Simulation summary

r2SCAN predicts that the scandium nickel boride ScNiB (space group #62) has a formation energy of -0.55 eV per atom. revPBE+D3 gives (C4H8O2)(Cl2) (space group C2/m) an atomic volume of 10.5 Å^3/atom. HSE06 predicts that Hf4Ta2O13 (space group P-1) has a calculated energy gap of 5.11 eV. HSE06 predicts that the gallium aluminum telluride Ga2AlTe3 (space group #12) has a calculated minimum direct energy gap of 1.63 eV. r2SCAN gives the barium strontium iron oxide BaSrFe2O5 (space group #71) a crystallographic density D_x of 5.53 g/cm³, a decomposition energy ΔE_d (compound minus competing phases) of 107 meV/atom and an energy of cohesion of 5.30 eV per atom. PBEsol predicts that the rubidium potassium cadmium oxide Rb3K7Cd3O8 (space group #8) has a formation energy of -1.10 eV per atom. r²SCAN+U+rVV10 gives CrXeF6 (space group #14) an atomic volume of 16.3 Å^3/atom. r2SCAN gives the iron oxide Fe3O5 (space group #12) a magnetic moment of 0.00 Bohr magnetons per atom.